| Compound | System | Theory | Remark | Result |
|---|---|---|---|---|
| CO/β-Mo₂N(001) adsorption system, bare surface | adsorbed as the whole molecule, 0.69 per square nanometre | rev-vdW-DF2 | the same calculation in r2SCAN+rVV10 missed its lab check; the surface is metastable, as it has a lower form | adsorption energy (negative if bound) -1.92 eV |
| SiMe3Cl adsorbed on hydroxylated monoclinic ZrO2(-111), with 4.5 bridging OH per nm² | coverage 0.75 per nm², intact | RPBE-D3//r²SCAN+rVV10 | not checked against measurements; at best metastable, as a reacted form is lower in r2SCAN+rVV10 | adsorption energy (negative if bound) -0.59 eV |
| Rh(acac)(cod) adsorbed on Rh(111) precovered with 5.1 H per nm² | 1.57 nm² cell, acac: acetylacetonate, cod: 1,5-cyclooctadiene | optB88-vdW//rev-vdW-DF2 | the same calculation in rev-vdW-DF2 missed its lab check on clean surfaces | adsorption energy (negative if bound) -2.66 eV; change in adsorption energy from the clean surface (positive if weaker) 0.09 eV |
| AlMe2(OiPr) adsorbed on bare MgO(100) | adsorbed as the whole molecule, 0.71 per square nanometre | r²SCAN+rVV10 | not checked against measurements; counts from the monomer, though the vapour can be largely dimers | adsorption energy (negative if bound) -2.69 eV |
| Al/Ni-terminated NiAl(110) with adsorbed PH₃ | - | optB88-vdW//rev-vdW-DF2 | the same calculation in rev-vdW-DF2 missed its lab check | adsorption energy (negative if bound) -0.89 eV |
| Ru(C2H5)Cp(CO)2 adsorbed on Ru(10-15) precovered with 8.9 NH per nm² | 1.69 nm² of surface per periodic cell | optB88-vdW//rev-vdW-DF2 | the same calculation in rev-vdW-DF2 missed its lab check on clean surfaces | adsorption energy (negative if bound) -1.55 eV |
| CH₂NH adsorbate on Al₃Ti(110), Al-terminated | - | r²SCAN+rVV10//rev-vdW-DF2 | the same calculation in rev-vdW-DF2 missed its lab check | adsorption energy (negative if bound) -1.67 eV; formation energy (against CH4(g), NH3(g) and H2(g)) 1.01 eV |
| SiF₄ on the clean rutile TiO₂(110) surface | adsorbed as the whole molecule, 0.87 per square nanometre | HSE06-D3//r²SCAN+rVV10 | not checked against measurements; depends on the slab's thickness; at best metastable, as a reacted form is lower in r2SCAN+rVV10 | adsorption energy (negative if bound) -0.66 eV |
| SiMe3(OMe) adsorbed on bare NiSi(010), in the setting Pnma, whose b is the shortest axis | coverage 0.89 per nm², intact | vdW-DF2 | not checked against measurements; the thin slab distorts; the surface is metastable, as it has a lower form | adsorption energy (negative if bound) -0.47 eV |
| BF₃/Mo(321) adsorption system | - | optB88-vdW//rev-vdW-DF2 | the same calculation in rev-vdW-DF2 missed its lab check | adsorption energy (negative if bound) -0.78 eV; formation energy (against HF(g), BH3(g) and H2(g)) -5.01 eV |
| trimethyl(pyrrolidino)silane adsorbed on bare α-MoO3(010) | coverage 0.77 per nm², intact | r²SCAN+rVV10 | not checked against measurements; the gap nearly closes, so it's sensitive to the cell and method; at best metastable, as a reacted form is lower in r2SCAN+rVV10 | adsorption energy (negative if bound) -0.92 eV |
| Hf(OMe)4 adsorbed on amorphous SiO2 with 2.1 OSiMe3 and 2.1 OH per nm² | adsorbed as the whole molecule, 0.69 per square nanometre | ωB97M-V//r²SCAN+rVV10 | not checked against measurements; one small patch, and a learned potential made the glass; counts from the monomer, though the vapour can be largely dimers; the surface is metastable, as it has a lower form; at best metastable, as a reacted form is lower in r2SCAN+rVV10 | adsorption energy (negative if bound) -1.30 eV |
| SiH₂ adsorbed on a bare TiN(100) slab | adsorbed as the whole molecule, 0.86 per square nanometre | vdW-DF2 | the same calculation in r2SCAN+rVV10 missed its lab check | adsorption energy (negative if bound) -2.21 eV |
| H₂O₂/Ir(111) adsorption system | - | r²SCAN+rVV10//rev-vdW-DF2 | the same calculation in rev-vdW-DF2 missed its lab check | adsorption energy (negative if bound) -0.84 eV; formation energy (against H2O(g) and H2(g)) 2.79 eV |
| H₂S* on rutile GeO₂(110) fluorinated with 5.6 on-top and 5.6 bridging F per nm² | adsorbed as the whole molecule, 0.93 per square nanometre | r²SCAN+rVV10 | not checked against measurements; depends on the slab's thickness | adsorption energy (negative if bound) -0.31 eV |
| NH₂ on C(100)-(2×1):H with one H per dimer carbon | adsorbed as the whole molecule, 0.99 per square nanometre | r²SCAN+rVV10 | not checked against measurements | adsorption energy (negative if bound) -0.16 eV |
| hexafluoroacetylacetone (enol) adsorbed on amorphous InGaZnO4 with 6.9 OH per nm² | adsorbed as the whole molecule, 0.86 per square nanometre | rev-vdW-DF2//r²SCAN+rVV10 | not checked against measurements; one small patch, and a learned potential made the glass; the surface is metastable, as it has a lower form; at best metastable, as a reacted form is lower in r2SCAN+rVV10; a bond of the surface opens | adsorption energy (negative if bound) -1.01 eV |
| SiMeCl3 adsorbed on Si(100)-(2×1), with one OH and one H on each dimer, and every OH on the same side of the row | adsorbed as the whole molecule, 0.85 per square nanometre | r²SCAN+rVV10 | not checked against measurements; the clean slab may have lower forms | adsorption energy (negative if bound) -0.42 eV |
| tricarbonyl(1,3-cyclohexadiene)ruthenium adsorbed on hydroxylated monoclinic HfO2(-111), with 2.3 terminal OH and 2.3 bridging OH per nm² | coverage 0.76 per nm², intact | rev-vdW-DF2//r²SCAN+rVV10 | not checked against measurements | adsorption energy (negative if bound) -0.75 eV |
| Ti(NMe2)4 adsorbed on bare AlN(10-10) | coverage 0.59 per nm², intact | r²SCAN+rVV10 | not checked against measurements; partly dissociated, with a bond stretched by over 18% | adsorption energy (negative if bound) -4.73 eV |
| EtCpH adsorbed on Si-terminated IrSi(011) (axes b < a < c) | EtCpH: 1-ethylcyclopentadiene | RPBE//rev-vdW-DF2 | the same calculation in rev-vdW-DF2 missed its lab check | adsorption energy (negative if bound) -0.51 eV; formation energy (against CH4(g) and H2(g)) 7.44 eV |
| TiCl₄ adsorbed on a bare amorphous Al₂O₃ slab | adsorbed as the whole molecule, 0.90 per square nanometre | rev-vdW-DF2//r²SCAN+rVV10 | not checked against measurements; one small patch, and a learned potential made the glass; at best metastable, as a reacted form is lower in r2SCAN+rVV10 | adsorption energy (negative if bound) -2.19 eV |
| HCl* on rutile SnO₂(110) fluorinated with 4.7 on-top and 4.7 bridging F per nm² | adsorbed as the whole molecule, 0.78 per square nanometre | rev-vdW-DF2//r²SCAN+rVV10 | not checked against measurements; depends on the slab's thickness | adsorption energy (negative if bound) -0.28 eV |
| CH₂CHCCH on Al-terminated θ-CuAl₂(001) | - | optB88-vdW//rev-vdW-DF2 | the same calculation in rev-vdW-DF2 missed its lab check | adsorption energy (negative if bound) -2.71 eV; formation energy (against CH4(g) and H2(g)) 4.08 eV |